Computed values

PbSn4S2Te3 (I4/mmm, #139); PET-MAD-S 1.6 (machine-learned potential); lowest optical phonon at the zone centre (negative if imaginary): -126.3 cm⁻¹
NaCl (R3m, #160), +1.5% (11-20) biaxial strain; r²SCAN; lattice constant a: 4.436 Å; lattice constant c: 42.06 Å; density: 1.655 g/cm³; mean distance to the nearest neighbour: 2.668 Å; shortest distance from Cl to its first shell of neighbours: 2.663 Å; longest distance from Cl to its first shell of neighbours: 2.690 Å [measured: unstrained NaCl (rock salt, Fm-3m): density = 2.165 g/cm³]
MnRu3Co2 (Amm2); PBEsol; volume: 12 Å³/atom
MnFe2Pb3 (Cmmm, #65); HSE06; magnetic moment: 1.6 μB/atom